XA-type CoFe2Si, +3% isotropic strain within the (001) plane by DFT (PBEsol) -> local orbital moment on the most magnetic species 0.034 Bohr magnetons, strain energy per atom 15.35 meV atom⁻¹, average in-plane normal stress (+ tensile, − compressive) 8.259 GPa
ScFeC2 (space group Amm2), +1.6% biaxial strain in the (001) plane, other dimensions held by DFT-LDA -> local orbital moment on the most magnetic species 0.023 Bohr magnetons, strain energy per atom 7.041 meV atom⁻¹, average in-plane normal stress (+ tensile, − compressive) 6.923 GPa
SnFeMn2 (space group P4/mmm, No. 123), at the lattice parameters of Mn2FeGe by DFT-LDA -> local orbital moment on the most magnetic species 0.036 Bohr magnetons
MnPt7 (space group Cmmm) by DFT (PBEsol) (remark: doubtful) -> local orbital moment on the most magnetic species 0.045 Bohr magnetons